Task: estimate the transition-state theory on ωB97M-V//r²SCAN+rVV10 result for the reaction O-H* + MoO2Cl2 → O-MoO2Cl* + HCl at a full inhibitor layer of (dimethylamino)trimethylsilane (bound by SiMe3(NMe2) + H* → SiC3H9* + C2H7N; 2.8 per nm²) on a-SiO2 with a surface OH coverage of 4.1 per nm² (1.45 nm² cell, gas at 10 Pa) (remark: not checked against measurements; one patch of a glass that a learned potential made; the slab has a lower form; with estimated vibrations).
Answer: Arrhenius activation energy referenced to the adsorbed state at 400 °C 1.02 eV, log10 of the rate constant from the adsorbed state in s⁻¹ at 400 °C 3.7, log10 of the backward rate constant (s⁻¹) at 400 °C 7.3 and log10 of the reaction probability at 400 °C -10.2